Computed values

1. Sc-Rh-Al compound Sc2RhAl8 (space group P4/mmm): r2SCAN Sc 3d orbital occupancy per atom 2.2, occupied Sc 3d band centre relative to EF -2.13 eV, Rh 4d orbital occupancy per atom 8.6, occupied Rh 4d band centre relative to EF -3.64 eV, Al 3p orbital occupancy per atom 2.1, occupied Al 3p band centre relative to EF -3.63 eV
2. lanthanum zirconium nitride LaZr4N6 (space group Cmcm): r2SCAN N 2p orbital occupancy per atom 4.1, occupied N 2p band centre relative to EF -4.18 eV
3. LaPt2Sn2 (space group P21/m): r2SCAN Sn 5s orbital occupancy per atom 1.4, occupied Sn 5s band centre relative to EF -7.97 eV, Sn 5p orbital occupancy per atom 2.7, occupied Sn 5p band centre relative to EF -3.43 eV
4. calcium actinium titanium oxide Ca3AcTi4O12 (space group Pm): r²SCAN+U Ac 6d orbital occupancy per atom 1.1, occupied Ac 6d band centre relative to EF -5.94 eV, Ac 5f orbital occupancy per atom 0.5, occupied Ac 5f band centre relative to EF -5.30 eV, Ti 3d orbital occupancy per atom 2.0, occupied Ti 3d band centre relative to EF -5.90 eV
5. Y-Zn-Al compound Y3Zn2Al3 (space group Cmcm): r2SCAN Y 4d orbital occupancy per atom 2.2, occupied Y 4d band centre relative to EF -1.76 eV, Zn 3d orbital occupancy per atom 9.9, occupied Zn 3d band centre relative to EF -7.39 eV, Al 3p orbital occupancy per atom 2.7, occupied Al 3p band centre relative to EF -2.14 eV
6. magnesium cobalt silicide MgCo2Si (space group P4/mmm): r2SCAN Co 3d orbital occupancy per atom 8.1, occupied Co 3d band centre relative to EF -2.06 eV, Si 3p orbital occupancy per atom 3.1, occupied Si 3p band centre relative to EF -5.14 eV
7. La-Ni-Ag compound La3Ni8Ag (space group R3m): r2SCAN La 5d orbital occupancy per atom 2.7, occupied La 5d band centre relative to EF -2.76 eV, La 4f orbital occupancy per atom 0.3, occupied La 4f band centre relative to EF -1.82 eV, Ni 3d orbital occupancy per atom 8.9, occupied Ni 3d band centre relative to EF -1.71 eV
8. C15H14BrNO2 (space group P-1): r²SCAN+rVV10 N 2p orbital occupancy per atom 3.7, occupied N 2p band center relative to the valence band maximum -6.14 eV, Br 4p orbital occupancy per atom 5.0, occupied Br 4p band center relative to the valence band maximum -2.82 eV
9. CaY3S4 (space group Pmmm): r2SCAN Y 4d orbital occupancy per atom 2.2, S 3p orbital occupancy per atom 4.8, occupied S 3p band centre relative to EF -5.37 eV
10. Hf4SbAsP2 (space group P-6m2): r2SCAN As 4s orbital occupancy per atom 1.5, occupied As 4s band centre relative to EF -11.61 eV, As 4p orbital occupancy per atom 3.8, occupied As 4p band centre relative to EF -3.59 eV, P 3p orbital occupancy per atom 3.7, occupied P 3p band centre relative to EF -4.60 eV
11. La2PdCu3 (space group Fmmm): r2SCAN La 5d orbital occupancy per atom 2.2, occupied La 5d band centre relative to EF -2.34 eV, La 4f orbital occupancy per atom 0.2, occupied La 4f band centre relative to EF -2.11 eV, Pd 4d orbital occupancy per atom 9.3, occupied Pd 4d band centre relative to EF -3.27 eV
12. C12H14O4Zn (space group Cc): r²SCAN+rVV10 Zn 3d orbital occupancy per atom 9.9, occupied Zn 3d band center relative to the valence band maximum -4.19 eV, H 1s orbital occupancy per atom 0.8, occupied H 1s band center relative to the valence band maximum -4.19 eV, C 2p orbital occupancy per atom 2.8, occupied C 2p band center relative to the valence band maximum -3.87 eV
13. La-Pt-Sn compound La2PtSn4 (space group Amm2): r2SCAN La 5d orbital occupancy per atom 2.1, occupied La 5d band centre relative to EF -2.14 eV, La 4f orbital occupancy per atom 0.2, occupied La 4f band centre relative to EF -1.39 eV, Pt 5d orbital occupancy per atom 9.0, occupied Pt 5d band centre relative to EF -3.65 eV
14. Nb3CS3 (space group P2_1/m): r2SCAN Nb 4d orbital occupancy per atom 4.0, C 2p orbital occupancy per atom 3.2, occupied C 2p band centre relative to EF -4.79 eV, S 3p orbital occupancy per atom 4.5, occupied S 3p band centre relative to EF -4.04 eV
15. SrP2S6 (space group C2/c): r²SCAN+rVV10 P 3p orbital occupancy per atom 2.8, S 3p orbital occupancy per atom 4.6, occupied S 3p band center relative to the valence band maximum -2.56 eV
16. RbAgSbCl6 (space group P312): r²SCAN+rVV10 Rb 4p orbital occupancy per atom 6.0, occupied Rb 4p band center relative to the valence band maximum -9.84 eV, Ag 4d orbital occupancy per atom 9.9, occupied Ag 4d band center relative to the valence band maximum -1.79 eV, Sb 5s orbital occupancy per atom 1.7, occupied Sb 5s band center relative to the valence band maximum -8.83 eV
17. Mg-Pd-Zn compound Mg2Pd2Zn3 (space group C2/m): r2SCAN Pd 4d orbital occupancy per atom 9.7, occupied Pd 4d band centre relative to EF -3.38 eV, Zn 3d orbital occupancy per atom 10, occupied Zn 3d band centre relative to EF -7.47 eV
18. Hf-Be compound HfBe13 (space group Fm-3c): r2SCAN Hf 5d orbital occupancy per atom 2.8, occupied Hf 5d band centre relative to EF -2.43 eV
19. HfPd2Zn3 (space group P6/mmm): r2SCAN Hf 5d orbital occupancy per atom 3.1, occupied Hf 5d band centre relative to EF -2.13 eV, Pd 4d orbital occupancy per atom 9.4, occupied Pd 4d band centre relative to EF -3.59 eV, Zn 3d orbital occupancy per atom 10, occupied Zn 3d band centre relative to EF -7.50 eV
20. FrCu3SeS (space group P3m1): r²SCAN+rVV10 Cu 3d orbital occupancy per atom 9.7, occupied Cu 3d band center relative to the valence band maximum -2.11 eV, Se 4p orbital occupancy per atom 4.9, occupied Se 4p band center relative to the valence band maximum -3.08 eV, S 3p orbital occupancy per atom 5.0, occupied S 3p band center relative to the valence band maximum -3.51 eV
21. Th2B2C3 (space group Pnnm): r2SCAN Th 6d orbital occupancy per atom 2.2, occupied Th 6d band centre relative to EF -3.65 eV, Th 5f orbital occupancy per atom 0.6, occupied Th 5f band centre relative to EF -2.08 eV, B 2p orbital occupancy per atom 2.2, C 2p orbital occupancy per atom 3.2
22. Y3Ga2 (space group P4/mbm): r2SCAN Y 4d orbital occupancy per atom 1.9, occupied Y 4d band centre relative to EF -1.25 eV, Ga 4s orbital occupancy per atom 1.1, occupied Ga 4s band centre relative to EF -6.07 eV, Ga 4p orbital occupancy per atom 2.5, occupied Ga 4p band centre relative to EF -1.48 eV
23. sodium barium strontium arsenide Na4Ba2SrAs4 (space group Immm): r²SCAN+rVV10 Ba 5p orbital occupancy per atom 6.0, occupied Ba 5p band center relative to the valence band maximum -13.66 eV, As 4s orbital occupancy per atom 1.8, occupied As 4s band center relative to the valence band maximum -9.51 eV, As 4p orbital occupancy per atom 4.7, occupied As 4p band center relative to the valence band maximum -1.50 eV
24. V4GeC2 (space group R-3m): r2SCAN V 3d orbital occupancy per atom 3.9, occupied V 3d band centre relative to EF -2.48 eV, Ge 4s orbital occupancy per atom 1.5, occupied Ge 4s band centre relative to EF -9.00 eV, Ge 4p orbital occupancy per atom 2.8, occupied Ge 4p band centre relative to EF -3.97 eV